First-principles data

r2SCAN+rVV10 predicts that FE Hf0.5Zr0.5O2(111) (Pca2_1) between (111)-oriented rhodium plates with no voltage across them (6 cation planes thick, ordered alloy, fcc Rh strained to fit the film, abrupt single-domain model, polarization counted from cubic fluorite, with 1/2 O added and 1/2 H added for each outermost cation at its top interface, polarized toward the top interface) (remark: not checked against measurements) has an out-of-plane polarization at the film center normalized to the bulk value of 115 %.